- BaP2Zn2 (I4/mmm, #139): HSE06 + SOC intrinsic σ/τ along the a axis at 300 K 3.9e-05 ×10¹⁸ per Ω m s, intrinsic σ/τ along the a axis at 600 K 0.020 ×10¹⁸ per Ω m s, intrinsic σ/τ along the a axis at 900 K 0.23 ×10¹⁸ per Ω m s, conductivity-to-relaxation-time ratio (undoped, c direction, 300 K) 4.1e-05 ×10¹⁸ per Ω m s, conductivity-to-relaxation-time ratio (undoped, c direction, 600 K) 0.017 ×10¹⁸ per Ω m s, conductivity-to-relaxation-time ratio (undoped, c direction, 900 K) 0.15 ×10¹⁸ per Ω m s
- Ca3O12SrTi4 (Pm, #6), electrons: HSE06 + SOC maximum PF/τ at 300 K with a Seebeck coefficient of at least 100 μV/K in magnitude 21 ×10¹⁰ W/(m K² s)